DFT (PBEsol) run on ZnO (zinc oxide) finished: shear modulus (Hill average) = 40.72 GPa, Young's modulus (Hill average) = 111.8 GPa, elastic constant C11 = 204.7 GPa, elastic constant C12 = 124.4 GPa, elastic constant C13 = 110.3 GPa [observed: shear modulus = 46.3 GPa (zincite, 298 K, isotropic average, constant electric field), Young's modulus = 125 GPa (polycrystal, 298 K), C11 = 207 GPa (wurtzite, 298 K), C12 = 117.7 GPa (wurtzite, 298 K), C13 = 105.1 GPa (zincite, single crystal, 298 K)]
DFT (PBEsol) run on ScN (P63/mmc), started as NiAs type finished: shear modulus (Hill average) = 129.4 GPa, Young's modulus (Hill average) = 318.9 GPa, energy relative to the rocksalt structure = 350.5 meV/atom, Poisson's ratio (Hill average) = 0.232, longitudinal speed of sound in a polycrystal = 9.359 km/s, transverse speed of sound in a polycrystal = 5.528 km/s